At the LDA level, TiC on nitride planes Al·Al·Al·Al·Al·Al·Al·Al·Al·Al·Al on GaN at −2% strain, In in channel plane 3 (remark: planes in order from the GaN) shows a two-dimensional carrier density n_2D of 12.3 10¹²/cm², a mean energy barrier height of 2.49 eV, a smallest out-of-plane buckling of a nitride atomic layer of 0.58 angstrom, a depth of the two-dimensional electron system (2DES) of 5.64 angstrom and a subband energy separation of 1.15 eV.